Computed values

| Compound | Space group | Case | Method | Remark | Result |
|---|---|---|---|---|---|
| Ru | P63/mmc | free-standing 2.99 nm thick (0001) film, 14 atomic layers, with 7.9 O atoms/nm² adsorbed in an ordered layer on the top face, 300 K, current along [11-20], by projection on atomic spheres | r²SCAN | a slightly lower magnetic state may exist | proportion of the total ballistic conductance G_bal in atomic plane 12, counting from the top 6.8 %; proportion of the total ballistic conductance G_bal in atomic plane 13, counting from the top 6.5 %; proportion of the total ballistic conductance G_bal in atomic plane 14, counting from the top 9.3 % |
| Ir | Fm-3m | free-standing 1.16 nm thick (100) film, 6 atomic layers, with 6.7 F atoms/nm² adsorbed in an ordered layer on the top face, 300 K, current along [011], by projection on atomic spheres | r²SCAN | - | proportion of the total ballistic conductance G_bal in the fluorine adlayer 0.9 %; proportion of the total ballistic conductance G_bal in atomic plane 1, counting from the top 18.1 %; proportion of the total ballistic conductance G_bal in atomic plane 2, counting from the top 14.7 %; proportion of the total ballistic conductance G_bal in atomic plane 3, counting from the top 15.5 %; proportion of the total ballistic conductance G_bal in atomic plane 4, counting from the top 15.1 %; proportion of the total ballistic conductance G_bal in atomic plane 5, counting from the top 16.2 % |
| NiAl | Pm3̄m | substrate-free layer, 1.82 nm thick, parallel to the (110) plane, 9 atomic layers thick, top surface covered by an ordered fluorine overlayer at 8.6 atoms nm⁻², T = 300 K, current ∥ [001], from atomic-sphere projections | r²SCAN | - | G_layer/G_total (ballistic, layer 6 from the top, Al/Ni) 10.6 %; G_layer/G_total (ballistic, layer 7 from the top, Al/Ni) 11.6 %; G_layer/G_total (ballistic, layer 8 from the top, Al/Ni) 11.3 %; G_layer/G_total (ballistic, layer 9 from the top, Al/Ni) 13.0 % |
| CoSi | P213 | free-standing 1 nm diameter [110] nanowire, 46 atoms per repeat, as Co23Si23, 300 K, current along the wire, by projection on atomic spheres | r²SCAN | magnetic here, unlike the bulk, perhaps spuriously | fraction of the ballistic conductance carried by undercoordinated atoms 81.0 % |